1. an O vacancy with added 2 F near the interface of amorphous HfO2 on amorphous InGa3Zn2O8, 0.7 Å into the amorphous InGa3Zn2O8 from interface 1: HSE (remark: one site in one model; shallow levels aren't counted) q for E_VBM ≤ E_F ≤ E_CBM in a-InGa3Zn2O8 0.00 e
2. H_i point defect near the interface of a-Al2O3 on a-InGa3Zn2O8, 5.7 Å inside a-Al2O3 from interface 2, coordinated by 1 O (q = +1) or 2 Al (q = -1): HISS (remark: one site in one model; shallow levels aren't counted) q for E_VBM ≤ E_F ≤ E_CBM in a-InGa3Zn2O8 1 e